Cd1 Mg2 Se5 Zn2 in I-4m2, #119; PET-OMat-S (machine-learned potential); elastic constant C44 25.53 GPa; Poisson's ratio (Hill average) 0.324; longitudinal speed of sound in a polycrystal 4.109 km/s; transverse speed of sound in a polycrystal 2.095 km/s; elastic Debye temperature 235.5 K